Simulation summary

Task: estimate the HSE06 result for a neutral S vacancy in Mn2GeS4 (Fd-3m) (28-atom cell).
Answer: density of electronic states g(E) within roughly 0.4 eV on either side of the Fermi level 0.111 states/eV per atom, degree of spin polarisation around E_F 75.15 %, net spin magnetization integrated over the cell 39.8 Bohr magnetons and maximum site-projected spin moment 4.492 Bohr magnetons

Q: What does HSE06+D3(BJ) give for rhombohedral Sb8Te3 (R-3m)?
A: The density of electronic states g(E) within roughly 0.4 eV on either side of the Fermi level is 0.151 states/eV per atom.

Q: What does r2SCAN give for P_{As} in orthorhombic Zr3CAs (Cmcm) (1 out of 6)?
A: The density of electronic states g(E) within roughly 0.4 eV on either side of the Fermi level is 0.400 states/eV per atom.

Q: What does PBEsol give for D019 MoRh3?
A: The density of electronic states g(E) within roughly 0.4 eV on either side of the Fermi level is 0.790 states/eV per atom.

Q: What does r2SCAN give for La2NiAl4Ge2 (I4/mmm)?
A: The density of electronic states g(E) within roughly 0.4 eV on either side of the Fermi level is 0.433 states/eV per atom.

Task: estimate the HSE06 result for tetragonal TiTaMoAl (P4mm).
Answer: density of electronic states g(E) within roughly 0.4 eV on either side of the Fermi level 0.381 states/eV per atom

Q: What does PBEsol give for a neutral Zr vacancy (7-fold site) in Zr5Si4 (P63/mcm) (36-atom cell)?
A: The density of electronic states g(E) within roughly 0.4 eV on either side of the Fermi level is 0.585 states/eV per atom.

Q: What does r2SCAN+rVV10+SOC give for rhombohedral Ba3SrPt3 (R-3)?
A: The density of electronic states g(E) within roughly 0.4 eV on either side of the Fermi level is 0.502 states/eV per atom.

Task: estimate the optB88-vdW result for trigonal TaNb4VC3 (P3m1).
Answer: density of electronic states g(E) within roughly 0.4 eV on either side of the Fermi level 0.525 states/eV per atom

Q: What does PBEsol give for Co_{Ni} in tetragonal YbNi2Si2 (I4/mmm) (1 out of 10) (remark: doubtful: the average over energy may be far from the value at the Fermi level itself, and can even change the other way)?
A: The density of electronic states g(E) within roughly 0.4 eV on either side of the Fermi level is 2.461 states/eV per atom.

Task: estimate the r2SCAN+D3(BJ) result for tetragonal ordered V2Se0.75S0.25 (I4mm).
Answer: density of electronic states g(E) within roughly 0.4 eV on either side of the Fermi level 0.728 states/eV per atom and V2Se–V2S mixing energy (P4/nmm endmembers as reference) 0.883 meV atom⁻¹

Task: estimate the r2SCAN+SOC result for Sc_{Ta} (site 1 of 2) in orthorhombic ordered Ta0.75Nb0.25W (Pmmm) (16.7% Sc substitution).
Answer: density of electronic states g(E) within roughly 0.4 eV on either side of the Fermi level 0.857 states/eV per atom

Q: What does rMS-RPBEl give for rhombohedral InCrO2 (R-3m)?
A: The density of electronic states g(E) within roughly 0.4 eV on either side of the Fermi level is 0.197 states/eV per atom, the degree of spin polarisation around E_F is 65.37 % and the maximum site-projected spin moment is 2.864 Bohr magnetons.

Q: What does PBEsol give for neutral V_{Nb} (site 4 of 5) in monoclinic Ta2Nb9 (C2/m) (33 atoms/cell)?
A: The density of electronic states g(E) within roughly 0.4 eV on either side of the Fermi level is 1.317 states/eV per atom.

Task: estimate the r2SCAN+D3(BJ) result for L12 AuCu3.
Answer: density of electronic states g(E) within roughly 0.4 eV on either side of the Fermi level 0.269 states/eV per atom

Q: What does LDA give for Mn_{Cr} in tetragonal PdCr2Te4 (I41/amd) (1 out of 8)?
A: The density of electronic states g(E) within roughly 0.4 eV on either side of the Fermi level is 0.496 states/eV per atom, the degree of spin polarisation around E_F is 18.68 %, the net spin magnetization integrated over the cell is 21.22 Bohr magnetons and the maximum site-projected spin moment is 3.164 Bohr magnetons.

Q: What does PBEsol give for orthorhombic Ta3Co4Ge2Si2 (Immm)?
A: The density of electronic states g(E) within roughly 0.4 eV on either side of the Fermi level is 0.530 states/eV per atom.

Q: What does PBEsol give for In_{Ag} in tetragonal LaAg2Al2 (I4/mmm) (10% In substitution)?
A: The density of electronic states g(E) within roughly 0.4 eV on either side of the Fermi level is 0.580 states/eV per atom.

Q: What does r2SCAN+D3(BJ) give for Ir_{Si} (site 1 of 3) in beta′-Mg9Si5 (1 out of 10)?
A: The density of electronic states g(E) within roughly 0.4 eV on either side of the Fermi level is 0.255 states/eV per atom.

Q: What does r2SCAN+SOC give for a neutral Zn vacancy (next to 2 La, 1 Rh and 9 Zn) in LaRhZn11 (P-1) (26-atom cell)?
A: The density of electronic states g(E) within roughly 0.4 eV on either side of the Fermi level is 0.383 states/eV per atom.

Q: What does rVV10 give for I_{S} in 2H-niobium disulfide (P63/mmc) (1 out of 16)?
A: The density of electronic states g(E) within roughly 0.4 eV on either side of the Fermi level is 0.611 states/eV per atom.

Q: What does r2SCAN+rVV10 give for monoclinic W3As5Br (C2/m) (closely spaced dopants)?
A: The density of electronic states g(E) within roughly 0.4 eV on either side of the Fermi level is 0.411 states/eV per atom.

Q: What does r2SCAN+SOC give for neutral Ru_{Si} (site 3 of 3) in monoclinic Ru3PtPd2Si3 (Pm) (36 atoms/cell)?
A: The density of electronic states g(E) within roughly 0.4 eV on either side of the Fermi level is 0.659 states/eV per atom.

Q: What does rVV10 give for Sc_{Ta} in rhombohedral tantalum disulfide (TaS2) (R-3m) (25% Sc substitution)?
A: The density of electronic states g(E) within roughly 0.4 eV on either side of the Fermi level is 0.340 states/eV per atom.

Q: What does HSE06 give for W substituting for Ta in Ti3Ta2NbRu6 (P-3m1) (1 in 8)?
A: The density of electronic states g(E) within roughly 0.4 eV on either side of the Fermi level is 0.708 states/eV per atom.

Q: What does r2SCAN give for a neutral Cu-on-Pd antisite (site 2 of 4) in Pd9CuIn2 (P4/mmm) (24-atom cell)?
A: The density of electronic states g(E) within roughly 0.4 eV on either side of the Fermi level is 0.718 states/eV per atom.

Task: estimate the BEEF-vdW result for Zr2SiAsTe2 (P-4m2).
Answer: density of electronic states g(E) within roughly 0.4 eV on either side of the Fermi level 0.288 states/eV per atom

Q: What does AM05 give for Ta_{Sc} in hexagonal ScAg3Al2 (P63/mmc) (1 out of 6)?
A: The density of electronic states g(E) within roughly 0.4 eV on either side of the Fermi level is 0.446 states/eV per atom.

Q: What does PBEsol give for hexagonal La2CrAl3 (P63/mmc)?
A: The density of electronic states g(E) within roughly 0.4 eV on either side of the Fermi level is 0.711 states/eV per atom, the degree of spin polarisation around E_F is -14.02 %, the modulus of rigidity (Hill average) is 48.23 GPa, the VRH Young's modulus is 117.3 GPa, the C11 is 120.4 GPa and the C12 is 28.25 GPa.

Q: What does r2SCAN+rVV10 give for Nb_{Sc} in cubic ScIrCoGa (F-43m) (1 out of 8)?
A: The density of electronic states g(E) within roughly 0.4 eV on either side of the Fermi level is 0.367 states/eV per atom, the degree of spin polarisation around E_F is 26.70 %, the net spin magnetization integrated over the cell is 3.254 Bohr magnetons and the maximum site-projected spin moment is 0.980 Bohr magnetons.

Q: What does r2SCAN+SOC give for Ge substituting for C in Ti2AlC MAX phase (P63/mmc) (1 in 8)?
A: The density of electronic states g(E) within roughly 0.4 eV on either side of the Fermi level is 0.404 states/eV per atom.

Q: What does HSE06 give for a neutral C vacancy in TiMoCN (P3) (36-atom cell)?
A: The density of electronic states g(E) within roughly 0.4 eV on either side of the Fermi level is 0.278 states/eV per atom.